Simulation summary

CCSD(T)//PBE0-D3(BJ) gives the gas-phase reaction CH2CHCHCH2 → CH2CHCCH + H2 (remark: not checked against measurements) an enthalpy change for the reaction at 298 K of 179.4 kJ mol⁻¹.